We ran r2SCAN+rVV10 on monoclinic C₁₄H₁₉N₂O₂ in #9 and found that its other spins edge below the valence band top is 0.87 eV and its other spins edge above the conduction band bottom is 1.14 eV.
When triclinic Cl₈LiNpSn₂ in #2 is calculated with r2SCAN+U, the other spins edge below the valence band top is 0.76 eV and the other spins edge above the conduction band bottom is 0.23 eV.
When Ba3CrPu2O9 in P3m1 is calculated with r2SCAN+U, the other spins edge below the valence band top is 0.01 eV and the other spins edge above the conduction band bottom is 0.46 eV.
When cubic AlCrRuZr in #216 is calculated with r²SCAN, the other spins edge below the valence band top is 0.59 eV and the other spins edge above the conduction band bottom is 0.38 eV.
We ran r2SCAN+U on Rb3Li2VF9 in C2/m and found that its other spins edge below the valence band top is 1.18 eV and its other spins edge above the conduction band bottom is 0.72 eV.
When CrTiIrO6 in P42nm is calculated with r2SCAN+U, the other spins edge below the valence band top is 0.08 eV and the other spins edge above the conduction band bottom is 1.55 eV.
We ran r2SCAN+U on rhombohedral Cd₂NaO₆Pu in #146 and found that its other spins edge below the valence band top is 0.05 eV and its other spins edge above the conduction band bottom is 0.26 eV.
When orthorhombic Am₂CO₅ in #63 is calculated with r²SCAN, the other spins edge below the valence band top is 2.43 eV and the other spins edge above the conduction band bottom is 1.98 eV.
When double perovskite CeCl₆Cs₂Na is calculated with r2SCAN+U, the other spins edge below the valence band top is 2.26 eV and the other spins edge above the conduction band bottom is 0.85 eV.
We ran r2SCAN+U on Rb5NpF9 in Cmc21 and found that its other spins edge below the valence band top is 1.71 eV and its other spins edge above the conduction band bottom is 0.73 eV.
We ran r2SCAN+U on Ca3V2Si3O12 in P-1 and found that its other spins edge below the valence band top is 2.19 eV and its other spins edge above the conduction band bottom is 1.28 eV.
We ran r²SCAN on CsIrHF6 in P1 and found that its other spins edge below the valence band top is 0.25 eV and its other spins edge above the conduction band bottom is 2.14 eV.
When trigonal AcFeO₆Pu in #149 is calculated with r2SCAN+U, the other spins edge below the valence band top is 0.73 eV and the other spins edge above the conduction band bottom is 0.68 eV.
We ran r2SCAN+U on LaY3Ti4O12 in Pm and found that its other spins edge below the valence band top is 3.09 eV and its other spins edge above the conduction band bottom is 0.46 eV.
When monoclinic Ag₂F₈Ni₃ in #12 is calculated with r2SCAN+U, the other spins edge below the valence band top is 0.07 eV and the other spins edge above the conduction band bottom is 0.11 eV.
When orthorhombic Nd₇O₄Se₈V in #55 is calculated with r²SCAN, the other spins edge below the valence band top is 0.81 eV and the other spins edge above the conduction band bottom is 0.39 eV.